Computed values

DFT (r2SCAN) run on orthorhombic Y2VRu3 in Cmmm, #65 finished: Bader partial charge averaged over Y sites = 1.50 e, Bader partial charge averaged over V sites = 1.08 e, Bader partial charge averaged over Ru sites = -1.36 e